ZnMoO4 (I4_1/a, #88), at 8 GPa; r2SCAN; lowest zone-center optical phonon frequency (negative if imaginary) -35.32 cm^-1
LaTaN2O (Pmc2_1, #26); HSE06; lowest zone-center optical phonon frequency (negative if imaginary) 67.35 cm^-1
ZnGeN2 (I-42d, #122); PBEsol; lowest zone-center optical phonon frequency (negative if imaginary) 165.3 cm^-1
Nb10SnPb (C2/m); PET-OMAD-S (machine-learned potential); lowest zone-center optical phonon frequency (negative if imaginary) 67.32 cm^-1
BaNiBiO6 (P312); MACE-MPA-0 (machine-learned potential); lowest zone-center optical phonon frequency (negative if imaginary) 77.96 cm^-1
Ru2Rh3Al5 (P4/mmm, #123); PBEsol; lowest zone-center optical phonon frequency (negative if imaginary) 81.21 cm^-1; phonon-induced electrical resistivity parallel to the basal plane at 300 K 5.803 μΩ cm; c-axis resistivity due to electron-phonon scattering at 300 K 5.874 μΩ cm; electron-phonon mass enhancement parameter λ 0.169; 300 K electron mean free path 28.87 nm
Au3NbSe4 (P-43m, #215); HSE06; lowest zone-center optical phonon frequency (negative if imaginary) 32.57 cm^-1
Zr3Au2Ga (P4/mmm, #123); HSE06; lowest zone-center optical phonon frequency (negative if imaginary) 61.66 cm^-1
stannite-type Cu2ZnGeS4, -1% biaxial strain in the (001) plane; r2SCAN; lowest zone-center optical phonon frequency (negative if imaginary) 82.72 cm^-1
In2Ga2STe3 (P3m1, #156), -1.5% biaxial strain in the (0001) plane; r2SCAN+D3(BJ); lowest zone-center optical phonon frequency (negative if imaginary) 16.80 cm^-1
anti-CdI2-type Ti2O, +1% uniaxial strain along [1-100]; HSE06; lowest zone-center optical phonon frequency (negative if imaginary) 178.6 cm^-1
CdIn2SiO6 (R3); MACE-MPA-0+D3(BJ) (machine-learned potential); lowest zone-center optical phonon frequency (negative if imaginary) 103.5 cm^-1
ordered GaAs0.5Sb0.5 (Cm, #8), +1.5% uniaxial strain along [100]; PET-OMat-S (machine-learned potential); lowest zone-center optical phonon frequency (negative if imaginary) 46.21 cm^-1
ordered TiS1.25Te0.75 (P3m1, #156), +1.2% uniaxial strain along [11-20]; r2SCAN+D3(BJ); lowest zone-center optical phonon frequency (negative if imaginary) 15.83 cm^-1
CsCl-type KH, +2.4% biaxial strain in the (001) plane; r2SCAN; lowest zone-center optical phonon frequency (negative if imaginary) 377.6 cm^-1; mean clamped-ion dielectric constant 2.859; isotropically averaged refractive index n(λ → ∞) 1.691; birefringence (n_e − n_o) -0.007; vs lab value: unstrained KH (Fm-3m): refractive index = 1.453 (at 589 nm, 298 K)
Mg2SiS4 (I-42m, #121); PBEsol; lowest zone-center optical phonon frequency (negative if imaginary) 93.29 cm^-1; mean clamped-ion dielectric constant 4.343; isotropically averaged refractive index n(λ → ∞) 2.084; birefringence (n_e − n_o) 0.005
Y2CrN (R-3m, #166); SevenNet-l3i5 (machine-learned potential); lowest zone-center optical phonon frequency (negative if imaginary) 104.2 cm^-1
NbRu2Al (Fm-3m, #225), +1.5% uniaxial strain along [111]; SevenNet-0 (machine-learned potential); lowest zone-center optical phonon frequency (negative if imaginary) 55.60 cm^-1
PtAu5 (C2/m), at 4 GPa; r2SCAN; lowest zone-center optical phonon frequency (negative if imaginary) 61.60 cm^-1
open-framework Si (Si24); BEEF-vdW; lowest zone-center optical phonon frequency (negative if imaginary) 54.80 cm^-1
MgCd2HgTe4 (Pm, #6), at 2 GPa; r2SCAN; lowest zone-center optical phonon frequency (negative if imaginary) 16.98 cm^-1
Ba2HfS4 (I4/mmm, #139), -2.25% biaxial strain in the (001) plane; PBEsol; lowest zone-center optical phonon frequency (negative if imaginary) -38.59 cm^-1
In2LuAlS6 (R3, #146); MACE-MPA-0 (machine-learned potential); lowest zone-center optical phonon frequency (negative if imaginary) 70.80 cm^-1
A15 Fe (Pm-3n); HSE06; lowest zone-center optical phonon frequency (negative if imaginary) -81.74 cm^-1
CrF6 (R-3, #148), at 4 GPa; LDA; lowest zone-center optical phonon frequency (negative if imaginary) 144.3 cm^-1
NbCo3Al2 (P4/mmm), at 10 GPa; HSEsol; lowest zone-center optical phonon frequency (negative if imaginary) 152.5 cm^-1
In4Al2PAs5 (P3m1, #156); PBEsol; lowest zone-center optical phonon frequency (negative if imaginary) 29.76 cm^-1
TaNb2Si3C6 (P3m1); PET-MAD-S 1.6 (machine-learned potential); lowest zone-center optical phonon frequency (negative if imaginary) 64.43 cm^-1
tetragonal PtS, -0.5% uniaxial strain along [100]; BEEF-vdW; lowest zone-center optical phonon frequency (negative if imaginary) 100.6 cm^-1
CsCu2BiCl6 (R-3), -2% uniaxial strain along [0001]; PBEsol; lowest zone-center optical phonon frequency (negative if imaginary) 23.51 cm^-1; mean clamped-ion dielectric constant 3.682; isotropically averaged refractive index n(λ → ∞) 1.919; birefringence (n_e − n_o) -0.375
Pt3Au2Cu (P-3m1); r2SCAN; lowest zone-center optical phonon frequency (negative if imaginary) 27.29 cm^-1
Sn2GeSiO8 (Cmmm); PBEsol; lowest zone-center optical phonon frequency (negative if imaginary) 119.7 cm^-1; mean clamped-ion dielectric constant 4.413; average lattice thermal conductivity at 300 K 25.08 W/m-K; isotropic average of the lattice thermal conductivity tensor at 300 K in the absence of isotopic disorder 25.92 W/m-K; isotropically averaged refractive index n(λ → ∞) 2.101